Computed values

## CuAgIn2 (space group Amm2)
r2SCAN results
formation energy: 0.0 eV/atom